TASK run on O interstitial near the o-HfO2(100)/a-SiO2 interface, 1.3 Å into the amorphous SiO2 from interface 1, bonded to 1 O + 1 Si at charge 0, bonded to 1 Hf + 1 Si at charge -2 (remark: one site in one model; shallow levels aren't counted) finished: stable charge with the Fermi level at the VBM of orthorhombic HfO2 = 0.00 e, stable charge with the Fermi level at the CBM of orthorhombic HfO2 = -2 e